Computed values

Compound; Case; Functional; Remark; C_Q(¹⁷O) [MHz]; Asymmetry parameter of the nuclear quadrupole interaction
InGaZnO4 quenched into the amorphous state at 270 K ps⁻¹; "O atom (bonded to 1 In, 1 Ga and 2 Zn; 3.64 Å from the defect) at interstitial H (charge +1; as a hydroxyl; nearest metals Ga at 2.4 Å, In at 2.6 Å, In at 2.8 Å, Zn at 2.9 Å and Ga at 3.1 Å)"; r²SCAN; "such values missed their lab check; a learned potential made the glass"; 4.14; 0.58